Simulation summary

We ran PET-MAD-S 1.6 (machine-learned potential) on the orthorhombic SrCa2Ir(001) surface [Cmcm] (13.8 Å thick film) and found that its surface energy is 0.5 J/m².
When orthorhombic NbBr2I2 [Immm] is calculated with HISS, the theoretical width of the largest electronic gap close to E_F is 2.170 eV and the theoretical ε(lowest unoccupied) − ε(highest occupied) is 2.170 eV.